Simulation summary

[ωB97X-D3(BJ)] gas-phase Nb(N(CH3)2)5 + HCl → Nb(N(CH3)2)4Cl + HN(CH3)2: internuclear separation of the reacting Nb–N bond in the first reactant = 2.03 angstrom, Nb–N Mayer bond order in the first reactant (reacting bond) = 0.93, Nb Hirshfeld charge (first reactant) = 0.85 e, internuclear distance of the reacting H–Cl bond in the second reactant = 1.28 angstrom, Mayer bond order (MBO) of the reactive H–Cl bond in the second reactant = 0.99